Calculated properties

Q: What does r2SCAN meta-GGA give for LaAgMo2O8 (I-4)?
A: The Pugh's ratio B/G is 2.92, the longitudinal wave velocity is 4.60 km/s, the shear wave velocity is 2.23 km/s, the mean sound velocity vm is 2.50 km/s, the ΘD is 310 K and the minimum lattice thermal conductivity κ_min is 0.87 W/m·K.

Q: What does r2SCAN meta-GGA give for ScRh₂Ir (No. 65) (remark: metallic, and in good metals electrons carry most of the heat)?
A: The Pugh's ratio B/G is 2.02, the longitudinal wave velocity is 5.53 km/s, the shear wave velocity is 3.02 km/s, the mean sound velocity vm is 3.37 km/s, the ΘD is 408 K and the minimum lattice thermal conductivity κ_min is 1.1 W/m·K.